| formula | functional | first-electron trap depth [eV] | structural relaxation energy associated with the first electron [eV] | optical trap energy of the first electron [eV] | correlation energy U of the defect center [eV] | binding energy E_bind [eV] |
|---|---|---|---|---|---|---|
| HfO2 with an O vacancy on a threefold site next to Ta and La (Δμ(O) = −4 eV) | VASP (PBEsol, Makov-Payne) | 1.46 | 1.09 | 2.56 | 0.323 | 1.07 |